Calculated properties

compound & symmetry & case & functional & result \\
\hline
L10 NiCu & - & under biaxial strain of +3% in the (100) plane & EAM (force field) & lowest optical phonon at the zone centre (negative if imaginary) 159.6 cm⁻¹ \\
HfZrRuN$_{3}$ & #164 & - & MACE-MPA-0 (machine-learned potential) & lowest optical phonon at the zone centre (negative if imaginary) -305.8 cm⁻¹ \\
HfRuTi$_{2}$O$_{8}$ & #3 & - & PET-OMat-S (machine-learned potential) & lowest optical phonon at the zone centre (negative if imaginary) 109.7 cm⁻¹ \\
Bi₂SnMg & R3m, #160 & - & PET-OMat-S (machine-learned potential) & lowest optical phonon at the zone centre (negative if imaginary) 29.47 cm⁻¹ \\
cassiterite (SnO$_{2}$) & - & under biaxial strain of +2% in the (001) plane & DFT (PBE) & lowest optical phonon at the zone centre (negative if imaginary) 123.5 cm⁻¹ \\
CuGaSeTe & #24 & under biaxial strain of +3% in the (001) plane & DFT-LDA & lowest optical phonon at the zone centre (negative if imaginary) 59.11 cm⁻¹ \\
CuPt-ordered GaAlAs2 & R3m & at 1 GPa & MACE-MPA-0 (machine-learned potential) & lowest optical phonon at the zone centre (negative if imaginary) 71.16 cm⁻¹ \\
omega-phase Ti & - & - & DFT (PBEsol) & lowest optical phonon at the zone centre (negative if imaginary) 138.5 cm⁻¹ \\
Zr4Hf3N7 & C2/m & - & PET-MAD-S 1.6 (machine-learned potential) & lowest optical phonon at the zone centre (negative if imaginary) 95.06 cm⁻¹ \\
ordered In$_{0.5}$Al$_{0.5}$N & #156 & - & SevenNet-0 (machine-learned potential) & lowest optical phonon at the zone centre (negative if imaginary) 66.74 cm⁻¹ \\
ordered Ge$_{0.5}$Si$_{0.5}$O$_{2}$ & #3 & uniaxial strain ε = -1% along [001] & DFT (PBEsol) & lowest optical phonon at the zone centre (negative if imaginary) 62.35 cm⁻¹; mean electronic relative permittivity 2.826; long-wavelength refractive index (mean over directions) 1.681 \\
rutile HfO$_{2}$ & #136 & - & DFT (PBE) & lowest optical phonon at the zone centre (negative if imaginary) 91.48 cm⁻¹ \\
HfTaVSi$_{6}$ & #3 & - & MACE-MPA-0 (machine-learned potential) & lowest optical phonon at the zone centre (negative if imaginary) 114.4 cm⁻¹ \\
TaHfSe$_{4}$ & #187 & - & PBE+D3(BJ) & lowest optical phonon at the zone centre (negative if imaginary) 27.18 cm⁻¹ \\
SrAuAs & #194 & under biaxial strain of +3% in the (10$\bar{1}$0) plane & PET-OMat-S (machine-learned potential) & lowest optical phonon at the zone centre (negative if imaginary) 40.76 cm⁻¹ \\
In$_{4}$BrClI$_{2}$ & #8 & under an applied pressure of 0.5 GPa & DFT (PBEsol) & lowest optical phonon at the zone centre (negative if imaginary) 23.44 cm⁻¹ \\